Computed values

1. Pd5AgP [P4/mmm]: r2SCAN (remark: not checked against measurements) P s-state weight in the summed PDOS at EF 3 %, P p-orbital share of the PDOS at EF 14 %
2. NiAs-type IrSn: r2SCAN (remark: not checked against measurements) Ir s-state weight in the summed PDOS at EF 4 %, Ir p-orbital share of the PDOS at EF 2 %, Ir d contribution to the projected density of states at the Fermi level 55 %, Sn s-state weight in the summed PDOS at EF 7 %, Sn p-orbital share of the PDOS at EF 31 %, Sn d contribution to the projected density of states at the Fermi level 1 %
3. MgAg₂Cd [#225]: r2SCAN (remark: not checked against measurements) Cd p-orbital share of the PDOS at EF 16 %
4. fcc calcium: r2SCAN (remark: not checked against measurements) Ca s-state weight in the summed PDOS at EF 15 %, Ca p-orbital share of the PDOS at EF 41 %, Ca d contribution to the projected density of states at the Fermi level 44 %
5. Heusler Pd₂HfAl: r2SCAN (remark: not checked against measurements; the lattice has imaginary phonons at 295 K in one or more functionals) Pd p-orbital share of the PDOS at EF 2 %, Pd d contribution to the projected density of states at the Fermi level 33 %
6. L21 Cu₂ZrAl: r2SCAN (remark: not checked against measurements) Cu p-orbital share of the PDOS at EF 6 %, Cu d contribution to the projected density of states at the Fermi level 15 %
7. Ni₃Sn [#59], in the setting with a < b: r2SCAN (remark: not checked against measurements) Ni s-state weight in the summed PDOS at EF 4 %, Ni p-orbital share of the PDOS at EF 2 %, Ni d contribution to the projected density of states at the Fermi level 82 %, Sn s-state weight in the summed PDOS at EF 2 %, Sn p-orbital share of the PDOS at EF 10 %
8. Pt₂CuIn [#123]: r2SCAN (remark: not checked against measurements) Pt s-state weight in the summed PDOS at EF 7 %, Pt p-orbital share of the PDOS at EF 5 %, Pt d contribution to the projected density of states at the Fermi level 44 %, Cu s-state weight in the summed PDOS at EF 1 %, Cu p-orbital share of the PDOS at EF 2 %, Cu d contribution to the projected density of states at the Fermi level 14 %
9. Hf₂Pd₂In [#127]: r2SCAN (remark: not checked against measurements; the lattice has imaginary phonons at 295 K in one or more functionals) In s-state weight in the summed PDOS at EF 1 %, In p-orbital share of the PDOS at EF 11 %
10. CrB-type HfAl [Cmcm]: r2SCAN (remark: not checked against measurements) Hf s-state weight in the summed PDOS at EF 1 %, Hf p-orbital share of the PDOS at EF 1 %, Hf d contribution to the projected density of states at the Fermi level 78 %, Al s-state weight in the summed PDOS at EF 2 %, Al p-orbital share of the PDOS at EF 16 %, Al d contribution to the projected density of states at the Fermi level 1 %
11. LuPt₂Si₂ [#139]: r2SCAN (remark: not checked against measurements; the lattice has imaginary phonons at 295 K in one or more functionals) Si s-state weight in the summed PDOS at EF 3 %, Si p-orbital share of the PDOS at EF 25 %, Si d contribution to the projected density of states at the Fermi level 1 %
12. osmium [#194]: r2SCAN (remark: not checked against measurements) Os s-state weight in the summed PDOS at EF 2 %, Os p-orbital share of the PDOS at EF 4 %, Os d contribution to the projected density of states at the Fermi level 93 %
13. CoSn-type RhPb: r2SCAN (remark: not checked against measurements; the lattice has imaginary phonons at 295 K in one or more functionals) Rh s-state weight in the summed PDOS at EF 2 %, Rh p-orbital share of the PDOS at EF 1 %, Rh d contribution to the projected density of states at the Fermi level 49 %, Pb s-state weight in the summed PDOS at EF 5 %, Pb p-orbital share of the PDOS at EF 43 %, Pb d contribution to the projected density of states at the Fermi level 1 %
14. CuAu-type MgIn: r2SCAN (remark: not checked against measurements) Mg s-state weight in the summed PDOS at EF 17 %, Mg p-orbital share of the PDOS at EF 7 %, Mg d contribution to the projected density of states at the Fermi level 1 %, In s-state weight in the summed PDOS at EF 13 %, In p-orbital share of the PDOS at EF 60 %, In d contribution to the projected density of states at the Fermi level 1 %
15. B2 IrAl: r2SCAN (remark: not checked against measurements) Ir s-state weight in the summed PDOS at EF 3 %, Ir p-orbital share of the PDOS at EF 4 %, Ir d contribution to the projected density of states at the Fermi level 75 %, Al p-orbital share of the PDOS at EF 17 %
16. L21 Ni₂TaAl: r2SCAN (remark: not checked against measurements; the lattice has imaginary phonons at 295 K in one or more functionals) Ni d contribution to the projected density of states at the Fermi level 51 %
17. alpha-titanium silicon carbide: r2SCAN (remark: not checked against measurements) Ti s-state weight in the summed PDOS at EF 1 %, Ti p-orbital share of the PDOS at EF 3 %, Ti d contribution to the projected density of states at the Fermi level 84 %, Si s-state weight in the summed PDOS at EF 1 %, Si p-orbital share of the PDOS at EF 6 %, Si d contribution to the projected density of states at the Fermi level 1 %
18. antifluorite Rh₂As: r2SCAN (remark: not checked against measurements) Rh s-state weight in the summed PDOS at EF 3 %, Rh p-orbital share of the PDOS at EF 4 %, Rh d contribution to the projected density of states at the Fermi level 77 %, As s-state weight in the summed PDOS at EF 3 %, As p-orbital share of the PDOS at EF 13 %
19. Pd₅ZnP [#123]: r2SCAN (remark: not checked against measurements) P s-state weight in the summed PDOS at EF 2 %, P p-orbital share of the PDOS at EF 17 %
20. Sc3MgRu2 [P4/mmm]: r2SCAN (remark: not checked against measurements) Ru p-orbital share of the PDOS at EF 6 %, Ru d contribution to the projected density of states at the Fermi level 15 %
21. HfRuP [P-62m]: r2SCAN (remark: not checked against measurements; the lattice has imaginary phonons at 295 K in one or more functionals) Hf s-state weight in the summed PDOS at EF 1 %, Hf p-orbital share of the PDOS at EF 1 %, Hf d contribution to the projected density of states at the Fermi level 41 %, Ru s-state weight in the summed PDOS at EF 1 %, Ru p-orbital share of the PDOS at EF 2 %, Ru d contribution to the projected density of states at the Fermi level 43 %
22. beta-brass (CuZn) [#221]: r2SCAN (remark: not checked against measurements) Cu s-state weight in the summed PDOS at EF 18 %, Cu p-orbital share of the PDOS at EF 23 %, Cu d contribution to the projected density of states at the Fermi level 18 %, Zn s-state weight in the summed PDOS at EF 15 %, Zn p-orbital share of the PDOS at EF 25 %, Zn d contribution to the projected density of states at the Fermi level 1 %
23. CaNi₂Si₂ [#139]: r2SCAN (remark: not checked against measurements) Si s-state weight in the summed PDOS at EF 3 %, Si p-orbital share of the PDOS at EF 35 %, Si d contribution to the projected density of states at the Fermi level 1 %
24. Li₂AgSn [#216]: r2SCAN (remark: not checked against measurements) Li s-state weight in the summed PDOS at EF 3 %, Li p-orbital share of the PDOS at EF 5 %, Ag s-state weight in the summed PDOS at EF 3 %, Ag p-orbital share of the PDOS at EF 5 %, Ag d contribution to the projected density of states at the Fermi level 8 %, Sn s-state weight in the summed PDOS at EF 3 %
25. Ca2Pd3Ge [R-3m]: r2SCAN (remark: not checked against measurements) Ca s-state weight in the summed PDOS at EF 12 %, Ca p-orbital share of the PDOS at EF 3 %, Ca d contribution to the projected density of states at the Fermi level 9 %, Pd s-state weight in the summed PDOS at EF 19 %, Pd p-orbital share of the PDOS at EF 8 %, Pd d contribution to the projected density of states at the Fermi level 28 %
26. rutile iridium oxide: r2SCAN (remark: not checked against measurements) Ir s-state weight in the summed PDOS at EF 1 %, Ir p-orbital share of the PDOS at EF 1 %, Ir d contribution to the projected density of states at the Fermi level 56 %, O p-orbital share of the PDOS at EF 42 %
27. SrAg2Ge2 [I4/mmm]: r2SCAN (remark: not checked against measurements) Ge s-state weight in the summed PDOS at EF 5 %, Ge p-orbital share of the PDOS at EF 66 %
28. D022-TiGa₃: r2SCAN (remark: not checked against measurements) Ti d contribution to the projected density of states at the Fermi level 68 %, Ga s-state weight in the summed PDOS at EF 4 %, Ga p-orbital share of the PDOS at EF 26 %, Ga d contribution to the projected density of states at the Fermi level 2 %
29. LiIrAl₂ [#225]: r2SCAN (remark: not checked against measurements) Li s-state weight in the summed PDOS at EF 1 %, Li p-orbital share of the PDOS at EF 2 %, Ir s-state weight in the summed PDOS at EF 2 %, Ir p-orbital share of the PDOS at EF 4 %, Ir d contribution to the projected density of states at the Fermi level 32 %, Al s-state weight in the summed PDOS at EF 3 %
30. LuNiC₂ [#38]: r2SCAN (remark: not checked against measurements; the lattice has imaginary phonons at 295 K in one or more functionals) Lu s-state weight in the summed PDOS at EF 2 %, Lu p-orbital share of the PDOS at EF 1 %, Lu d contribution to the projected density of states at the Fermi level 36 %, Ni p-orbital share of the PDOS at EF 2 %, Ni d contribution to the projected density of states at the Fermi level 29 %, C s-state weight in the summed PDOS at EF 1 %
31. α-ThSi2-type lanthanum disilicide [#141]: r2SCAN (remark: not checked against measurements) Si d contribution to the projected density of states at the Fermi level 4 %
32. cuprostibite (dicopper antimonide): r2SCAN (remark: not checked against measurements) Cu s-state weight in the summed PDOS at EF 6 %, Cu p-orbital share of the PDOS at EF 9 %, Cu d contribution to the projected density of states at the Fermi level 27 %, Sb s-state weight in the summed PDOS at EF 3 %, Sb p-orbital share of the PDOS at EF 55 %